Formula & System & Method & Remark & Bond dissociation energy at 0 K [eV] \\
\hline
splitting of a free CF$_2$Cl molecule into neutral CF$_2$ and Cl fragments & - & ωB97M-V//ωB97X-D3(BJ) & not checked against measurements & 2.01 \\
gas-phase dissociation GaH2(NHMe) → GaH(NHMe) + H & - & B2GP-PLYP-D3(BJ)//ωB97X-D3(BJ) & not checked against measurements & 3.41 \\
gas-phase dissociation tBuNHNH2 → (CH3)2CNHNH2 + CH3 & parent molecule: tert-butylhydrazine & r²SCAN-D4//ωB97X-D3(BJ) & not checked against measurements & 3.01 \\
gas-phase dissociation SiMe3(iBu) → SiMe3 + iBu & - & r²SCAN-D4//ωB97X-D3(BJ) & not checked against measurements & 3.43 \\
gas-phase dissociation BuPO3H2 → CH3CH2CH2CH2PO2OH + H & parent molecule: butylphosphonic acid & PBE0-D3(BJ)//ωB97X-D3(BJ) & not checked against measurements & 4.59 \\
PBr → P + Br (gas phase) & - & PBE0-D3(BJ)//ωB97X-D3(BJ) & not checked against measurements & 2.91 \\
splitting of a free BaH$_2$ molecule into neutral BaH and H fragments & - & CCSD(T)//ωB97X-D3(BJ) & not checked against measurements & 2.40 \\
splitting of a free GeCl$_2$(CO) molecule into neutral GeCl(CO) and Cl fragments & - & PBE0-D3(BJ)//ωB97X-D3(BJ) & not checked against measurements & 3.61 \\
splitting of a free SnH$_2$ molecule into neutral SnH and H fragments & - & B2GP-PLYP-D3(BJ)//ωB97X-D3(BJ) & not checked against measurements & 2.49 \\
the gas-phase dissociation AsH2I → AsH2 + I & - & ωB97M-V//ωB97X-D3(BJ) & not checked against measurements & 1.95 \\
gas-phase dissociation Mg(NH2)(NEt2) → Mg(NEt2) + NH2 & - & r²SCAN-D4//ωB97X-D3(BJ) & not checked against measurements & 3.38 \\
gas-phase dissociation SiEt(NMe2) → SiEt + NMe2 & - & B2GP-PLYP-D3(BJ)//ωB97X-D3(BJ) & not checked against measurements & 3.99 \\
splitting of a free TaF$_4$(NCO) molecule into neutral TaF$_3$(NCO) and F fragments & - & B2GP-PLYP-D3(BJ)//ωB97X-D3(BJ) & not checked against measurements & 5.97 \\
splitting of a free SiFBr molecule into neutral SiBr and F fragments & - & CCSD(T)//ωB97X-D3(BJ) & not checked against measurements & 6.25 \\
the gas-phase dissociation PtBr2(CO)2 → PtBr2(CO) + CO & - & r²SCAN-D4//ωB97X-D3(BJ) & not checked against measurements & 1.90 \\
AgI → Ag + I (gas phase) & - & ωB97M-V//ωB97X-D3(BJ) & not checked against measurements; includes a large, rough spin-orbit shift & 2.46 \\
splitting of a free C$_2$HF$_5$ molecule into neutral CHF$_2$CF$_2$ and F fragments & parent molecule: pentafluoroethane & ωB97M-V//ωB97X-D3(BJ) & not checked against measurements & 5.40 \\
the gas-phase dissociation tBu → CMe2 + CH3 & parent molecule: tert-butyl radical & PBE0-D3(BJ)//ωB97X-D3(BJ) & not checked against measurements; a ground state's spin is unsure & 4.22 \\
the gas-phase dissociation AlBr3(NCMe) → AlBr3 + MeCN & NCMe: acetonitrile & ωB97M-V//ωB97X-D3(BJ) & not checked against measurements & 1.18 \\
PN → P + N (gas phase) & parent molecule: phosphorus mononitride & r²SCAN-D4//ωB97X-D3(BJ) & not checked against measurements & 5.89 \\
splitting of a free C$_2$H molecule into neutral CH and C fragments & parent molecule: ethynyl radical & B2GP-PLYP-D3(BJ)//ωB97X-D3(BJ) & not checked against measurements & 7.49 \\
the gas-phase dissociation Mo(C2H4)(CO)2 → Mo(CO)2 + C2H4 & - & B2GP-PLYP-D3(BJ)//ωB97X-D3(BJ) & not checked against measurements; a ground state's spin is unsure & 2.10 \\
the gas-phase dissociation InCl2(SMe) → InCl2 + SMe & - & CCSD(T)//ωB97X-D3(BJ) & not checked against measurements & 2.83 \\
splitting of a free LaCl$_3$(AsH$_3$) molecule into neutral LaCl$_2$(AsH$_3$) and Cl fragments & - & B2GP-PLYP-D3(BJ)//ωB97X-D3(BJ) & not checked against measurements & 5.59 \\